DFT results

Task: estimate the LAK on r2SCAN geometries result for an In atom (bonded to 5 O; to 6 O without the defect; 3.67 Å from the defect) at interstitial H (charge -1; as a hydroxyl; nearest metals Ga at 2.4 Å, Ga at 2.4 Å, Zn at 2.5 Å, In at 3.1 Å and In at 3.2 Å) in amorphous InGaZnO4 (cooled at 3 K/ps) (remark: such values missed their lab check, which had only other elements; a learned potential made the glass; metals trap two of the electrons, and in HSE06 such forms are almost never as stable as charge +1; includes a lasting rearrangement of the glass).
Answer: quadrupole coupling C_Q of ¹¹⁵In -97 MHz